Compound & Space group & Case & Theory & Result \\
\hline
Bi2 Fe2 Mn2 O9 & P2$_{1}$/c & - & PBE+U & cell volume per atom 14.5 Å^3/atom \\
P1 S3 Ti1 & R-3 & (0001) in-plane biaxial strain of +2%, no out-of-plane cell relaxation & LDA & density of states N(E) averaged over approximately E$_{F}$ ± 0.2 eV 0.541 states/eV per atom; spin polarisation of the electronic states near the Fermi level 8.69 %; largest on-site spin moment 0.382 Bohr magnetons \\